Simulation summary

YPt2Zn in I4/mmm; PET-OMAD-S (machine-learned potential); bulk modulus: 142 GPa
Ta3Mo in Cmmm; PET-OMAD-S (machine-learned potential); energy of formation: -0.09 eV per atom
TaWAu8 in Cmmm; HISS; density of states within about 0.2 eV of the Fermi level: 0.331 states/eV per atom
SrMgO4 in C2; DFT (r2SCAN); density: 3.979 g/cm³; mean distance to the nearest neighbour: 1.762 Å; lattice constant a: 6.528 Å; lattice constant b: 3.783 Å; lattice constant c: 6.671 Å; β of the conventional cell: 116.9 °
CsMgSbBr6 in P312; DFT-PBEsol (remark: doubtful); hole mass (harmonic mean over directions): 8.229 m_e
SnPtS3Te in P3m1; PBEsol+SOC; density of states within about 0.2 eV of the Fermi level: 0.282 states/eV per atom
Cs3KAu2Bi2 in Pm; DFT (r2SCAN); density: 6.106 g/cm³; mean distance to the nearest neighbour: 3.196 Å; lattice constant a: 6.645 Å; lattice constant b: 7.354 Å; lattice constant c: 7.484 Å; β of the conventional cell: 111.7 °
La5YSc2O12 in P1; DFT (r2SCAN); mean electron mass: 0.71 electron masses